Computed values

Q: What does hybrid DFT (HSE06) give for the point defect Ru_{Ti} in InTi₂N MAX phase (on 1 of 16 sublattice sites)?
A: The density of states within about 0.4 eV of the Fermi level is 0.380 states/eV per atom.

Q: What does AM05 give for the point defect In_{Al} (site 3 of 5) in titanium trialuminide (TiAl₃) (I4/mmm) (In doping level: 4.17%)?
A: The density of states within about 0.4 eV of the Fermi level is 0.398 states/eV per atom.

Q: What does hybrid DFT (HSE06) give for the point defect V_{Sr}⁰ (next to 3 Ag and 2 Pd) in Ag₂Pd₂Sr₇ (Imm2) (33-atom simulation cell) (remark: doubtful: a label or description may not fit the structure that was computed)?
A: The density of states within about 0.4 eV of the Fermi level is 0.477 states/eV per atom.

Task: estimate the DFT (r2SCAN) result for the point defect B_{N} (next to 5 Sc and 1 Ti) in TiSc₂N₃ (I4/mmm) (on 1 of 15 sublattice sites).
Answer: density of states within about 0.4 eV of the Fermi level 0.172 states/eV per atom

Q: What does hybrid DFT (HSE06) give for V₅SeS₃ (Cm)?
A: The density of states within about 0.4 eV of the Fermi level is 0.423 states/eV per atom.

Task: estimate the SOGGA result for the point defect Al_{Hg} in HgMnTe₂ (R-3m) (on 1 of 7 sublattice sites).
Answer: density of states within about 0.4 eV of the Fermi level 0.580 states/eV per atom, spin polarisation near the Fermi level -4.20 %, net spin moment of the cell 22.41 μB and largest spin moment on one atom 3.256 μB

Task: estimate the HSE03 result for Ga₁₀NiLa₂ (I4/mmm).
Answer: density of states within about 0.4 eV of the Fermi level 0.198 states/eV per atom

Task: estimate the DFT (r2SCAN) result for the point defect Ca_{In}⁰ in BiInCa₂N (P4/mmm) (30-atom simulation cell).
Answer: density of states within about 0.4 eV of the Fermi level 0.155 states/eV per atom

Task: estimate the SCAN+rVV10 result for the point defect Nᵢ⁰ in Al₅PdY (P4/mmm) (28-atom simulation cell).
Answer: density of states within about 0.4 eV of the Fermi level 0.279 states/eV per atom

Task: estimate the hybrid DFT (HSE06) result for RbCs₃F₈ (Immm).
Answer: density of states within about 0.4 eV of the Fermi level 0.508 states/eV per atom and energy of mixing from CsF2 and RbF2 in the I4/mmm structure 3.798 meV/atom

Task: estimate the HISS result for Fe3Al4 (C2/m).
Answer: density of states within about 0.4 eV of the Fermi level 0.189 states/eV per atom, spin polarisation near the Fermi level -10.84 % and largest spin moment on one atom 2.760 μB

Q: What does hybrid DFT (HSE06) give for Co₃W₂ (Fdd2)?
A: The density of states within about 0.4 eV of the Fermi level is 0.525 states/eV per atom.

Q: What does MGGAC give for Cd₆SSe₅ (Cmmm) (remark: doubtful: the average over energy may be far from the value at the Fermi level itself, and can even change the other way)?
A: The density of states within about 0.4 eV of the Fermi level is 0.034 states/eV per atom.

Q: What does HISS give for NiPt₂PdGe₂ (P3m1)?
A: The density of states within about 0.4 eV of the Fermi level is 0.245 states/eV per atom.

Q: What does r2SCAN+D3(BJ) give for Au₂Rh₇La₃ (C2/m)?
A: The density of states within about 0.4 eV of the Fermi level is 0.712 states/eV per atom.

Q: What does r2SCAN+SOC give for the point defect Sc_{Y} (next to 12 Cu, 1 Ga and 3 Y) in GaCu₈Y₃ (Cm) (on 1 of 9 sublattice sites)?
A: The density of states within about 0.4 eV of the Fermi level is 0.517 states/eV per atom.

Task: estimate the vdW-DF2 result for the point defect Sn_{V} in a sheet of V₂PtS₆ (on 1 of 6 sublattice sites).
Answer: density of states within about 0.4 eV of the Fermi level 0.309 states/eV per atom

Q: What does DFT (PBEsol) give for the point defect V_{Si}⁰ (site 1 of 3) in Ru₆TiSi₅ (C2/m) (36-atom simulation cell)?
A: The density of states within about 0.4 eV of the Fermi level is 0.234 states/eV per atom.

Q: What does hybrid DFT (HSE06) give for the point defect N_{C} (site 6 of 6) in Ge₃Si₅C₆ (P1) (on 1 of 12 sublattice sites) (remark: doubtful: the cell isn't fully relaxed)?
A: The density of states within about 0.4 eV of the Fermi level is 0.057 states/eV per atom.

Task: estimate the DFT (r2SCAN) result for a neutral Hf-on-Ir antisite (site 2 of 4) in Sc2HfIr9 (P4/mmm) (24-atom cell).
Answer: density of states within about 0.4 eV of the Fermi level 0.743 states/eV per atom

Q: What does DFT (r2SCAN) give for Zr substituting for Sn in NiAs-type PtSn (P63/mmc) (1 in 16)?
A: The density of states within about 0.4 eV of the Fermi level is 0.343 states/eV per atom.

Task: estimate the HSE12 result for the point defect Sn_{Ga} in Ga₂MgCa (P4/mmm) (on 1 of 16 sublattice sites).
Answer: density of states within about 0.4 eV of the Fermi level 0.279 states/eV per atom

Task: estimate the HSEsol result for ZnLa₃N (R-3c).
Answer: density of states within about 0.4 eV of the Fermi level 0.426 states/eV per atom

Q: What does hybrid DFT (HSE06) give for a neutral O vacancy (site 2 of 2) in NiBi2O6 (Pnnm) (36-atom cell)?
A: The density of states within about 0.4 eV of the Fermi level is 0.079 states/eV per atom, the spin polarisation near the Fermi level is 48.03 %, the net spin moment of the cell is 1.997 μB and the largest spin moment on one atom is 0.862 μB.